| compound | case | method | remark | result |
|---|---|---|---|---|
| amorphous InGaZnO4 with an amorphous SiO2 overlayer (model #2) | added Mg atom (bonded to 4 O at 1.93 to 2.02 Å; 4.1 Å into the amorphous InGaZnO4 from the interface) at Mg on Ga's site with added H (charge 0; 3.3 Å into the amorphous InGaZnO4 from the interface) in a stack | r2SCAN ΔSCF on HSE06 geometries | atoms' shifts narrowly missed their lab check; one small model of the interface | XPS binding energy of Mg 2p from the valence-band edge of amorphous InGaZnO4, with single-line calibration to experiment 47.82 eV |
| Mo(110)/amorphous SiO2/Mo(110) with an excess of 1.8 O atoms nm⁻² | added Mg atom (bonded to 3 O at 1.84 to 1.99 Å; 3.2 Å into the amorphous SiO2 from the electrode's outer plane) at Mg on Si's site (3.2 Å into the amorphous SiO2 from the electrode's outer plane) in a stack | r2SCAN ΔSCF | atoms' shifts narrowly missed their lab check; one small model of the interface; the stack has a lower, rebuilt form; includes a wider rearrangement of the stack; the oxide's binding energies are probably too high | Mg 2p BE (vs. E_F, calibrated to one measured line) 50.72 eV |